DFT results

Cu7Ru2 [Immm]; PBEsol; elastic Debye temperature 411.5 K
CdS3Se2Zn4 [I-4m2]; PBEsol; elastic Debye temperature 286.2 K
PuTe [Pm-3m]; r2SCAN; elastic Debye temperature 185.8 K
AlCaCo2Y [Imm2]; r2SCAN; elastic Debye temperature 338.2 K
vanadium monoselenide [Cmcm]; PBEsol; elastic Debye temperature 366.8 K
La2MgS6Si [R-3]; r2SCAN; elastic Debye temperature 263.1 K
CoIr [Pm-3m], constrained to the IrAl lattice; r2SCAN; elastic Debye temperature 343.6 K
TaW7 [C2/m]; EAM (force field); elastic Debye temperature 363.7 K
Ge4Li4Y3 [Immm], constrained to the Y3Cu4Ge4 lattice; r2SCAN; elastic Debye temperature 447.0 K
alpha-MoB2 [P6/mmm]; r2SCAN; elastic Debye temperature 774.2 K [expt.: MoB2 (phase not stated): Debye temperature = 534 K (calorimetric, low-temperature heat capacity)]
Ge3O4 [Pbam]; r2SCAN; elastic Debye temperature 371.4 K
BCdLiN2 [I-4m2]; AM05+U; elastic Debye temperature 322.9 K